Calculated properties

Compound  Case  Functional  Result
intermediate in the aqueous cleavage of the Si-Br bond of SiH(SiH3)2-Br (a cluster model of silicon after a halogen's etch) by water (helped by HF)  3 further explicit waters, etchant at 1 mol/L, associative path; at this point: adduct  ωB97M-V/SMD//B3LYP-D4  Si-Br Wiberg bond order (bond to the leaving group) 0.34; q_IAO(central Si) 0.51 e; partial charge on the leaving bromine from intrinsic atomic orbital analysis -0.67 e; Wiberg bond index (WBI) for the new Si-O bond 0.44
second transition state in the aqueous cleavage of the Si-Br bond of SiH3-Br by water  3 further explicit waters, in pure water, associative path; at this point: Si-Br breaks and H transfer  ωB97M-V/SMD//B3LYP-D4  Si-Br Wiberg bond order (bond to the leaving group) 0.21; q_IAO(central Si) 0.96 e; partial charge on the leaving bromine from intrinsic atomic orbital analysis -0.86 e
the second transition state in the aqueous cleavage of the Si-Br bond of SiH2(SiH3)-Br (a cluster model of silicon after a halogen's etch) by water (helped by HF)  3 further explicit waters, etchant at 1 mol/L, associative path; at this point: Si-Br breaks and 2 H transfers  ωB97M-V/SMD//B3LYP-D4  Si-Br Wiberg bond order (bond to the leaving group) 0.25; q_IAO(central Si) 0.73 e; partial charge on the leaving bromine from intrinsic atomic orbital analysis -0.71 e
second transition state in the aqueous cleavage of the Si-Br bond of Si(SiH3)3-Br (a cluster model of silicon after a halogen's etch) by water (helped by F⁻)  3 further explicit waters, etchant at 1 mol/L, associative path; at this point: Si-Br breaks and 2 H transfers  ωB97M-V/SMD//B3LYP-D4  Si-Br Wiberg bond order (bond to the leaving group) 0.19; q_IAO(central Si) 0.38 e; partial charge on the leaving bromine from intrinsic atomic orbital analysis -0.73 e